Within LDA, a ZrTi5N6(010) slab (No. 12) (9.2 Å thick) is found to have a density of states within about 0.2 eV of the Fermi level of 0.376 states/eV per atom.

Within r2SCAN+rVV10, VWSi4 (No. 65) is found to have a density of states within about 0.2 eV of the Fermi level of 0.305 states/eV per atom.

a ScNbSi4(110) slab (No. 22) (4.2 Å thick) was studied in PBEsol, where its density of states within about 0.2 eV of the Fermi level equals 0.615 states/eV per atom.

a Ru2Pt(010) slab (No. 71) (5.7 Å thick) was studied in BLYP, where its density of states within about 0.2 eV of the Fermi level equals 1.477 states/eV per atom.

Fe2CoNi (No. 47) was studied in PBE, where its density of states within about 0.2 eV of the Fermi level equals 1.006 states/eV per atom, its mean Fermi velocity equals 2.901 10⁵ m/s, its spin polarisation near the Fermi level equals -66.49 % and its largest spin moment on one atom equals 2.623 μB.

a FeB-type zirconium monosilicide(100) slab (10.5 Å thick) was studied in PBEsol, where its density of states within about 0.2 eV of the Fermi level equals 0.520 states/eV per atom.

a Ge3C(11-20) slab (No. 156) (5.4 Å thick) was studied in r²SCAN, where its density of states within about 0.2 eV of the Fermi level equals 0.542 states/eV per atom.

Within revPBE+SOC, a (101) film of AgIn2 (about 9 Å thick) (remark: doubtful) is found to have a density of states within about 0.2 eV of the Fermi level of 0.389 states/eV per atom.